DFT results

| Crystal | Symmetry | Method | Volume [Å³/atom] |
|---|---|---|---|
| Sc2InAl2 | P4/mbm | DFT (r2SCAN) | 20.2 |